Computed values

ordered Ga₀.₅Al₀.₅N, (112̄0) slab, approx. thickness 8 Å, B instead of the outermost Ga
functional: r2SCAN
electron affinity: 2.83 eV

lithium borocarbide [P6₃/mmc, no. 194], (112̄0) surface plane, t_film = 8.2 Å
functional: r2SCAN
electron affinity: 3.24 eV

B1 magnesium monoxide, (0 0 1) surface plane, t_film = 8.4 Å
functional: HSE06@PBE
electron affinity: 1.35 eV
lab value: MgO (Fm-3m): electron affinity = 1.2 eV

gallium mononitride, (101̄0) slab, ca. 8 Å thick
functional: PBE
electron affinity: 3.96 eV

Sr2PbO4-type dicadmium stannate, (0 1 0) surface plane, t_film = 14.9 Å
functional: PBE
electron affinity: 5.30 eV

SSeW [Cm, no. 8], two-dimensional structure, 2-layer
functional: r2SCAN+rVV10
remark: doubtful
electron affinity: 4.02 eV

In6SbAs2P3 [P31m], (10-10) surface, 6.5 Å film
functional: HSE06
electron affinity: 4.03 eV

Ba₂LaO₆Ta [C2/m, no. 12], (0 1 0) surface plane, t_film = 6.1 Å
functional: PW91
electron affinity: 1.70 eV

LaNO₄ [I4₁/amd, no. 141], (1 1 0) surface plane, t_film = 10.0 Å
functional: PBE
electron affinity: 2.97 eV

AlInO₄Zn [R3m, no. 160], (112̄0) surface plane, t_film = 4.9 Å
functional: HSEsol
electron affinity: 4.05 eV

mercury(II) selenide [P3₂21, no. 154], (101̄0) surface plane, t_film = 8.7 Å
functional: HSE06@PBE
electron affinity: 4.38 eV

Pt₂S₂Se₂SnTe₂, two-dimensional structure
functional: PBEsol
electron affinity: 4.29 eV